Simulation summary

ordered Al0.25Ga0.75SBr (space group Cm, monoclinic), lattice fixed to that of AlGa3S4I4 by EV93 (remark: doubtful) => mh* (harmonic average over directions) 1.742 m_e